A vacant N site next to Ti on the Si site in beta-Si₃N₄ (charge -2, spin 1/2, on the N site with 3 Si at a mean 1.74 Å, about Cs symmetry, nucleus: N with 2 Si at 1.67 to 1.68 Å and 1 Ti at 2.00 Å, 2.0 Å from the atom with the most spin) was studied in r²SCAN on HSE06 geometries, where its ¹⁴N NQCC equals 1.29 MHz and its Voronoi spin population of the atom equals 0.016 electrons.